Calculated properties

Q: What does r²SCAN on HSE06 geometries give for the complex formed by a substitutional magnesium dopant and a substitutional beryllium dopant in cubic diamond (carbon) (charge -1, spin 1/2, about Cs symmetry, nucleus: Be with 6 C at 1.62 to 1.92 Å and 1 Mg at 1.91 Å, part of the defect, 3.43 Å from the atom with the most spin)?
A: The isotropic ⁹Be HFCC a_iso is 0.66 MHz, the axial component b of the beryllium-9 hyperfine tensor (A∥ = A_iso + 2b) is -0.15 MHz, the ⁹Be nuclear quadrupolar coupling constant C_Q is 2.11 MHz and the Voronoi atomic spin population ρ is 0.002 electrons.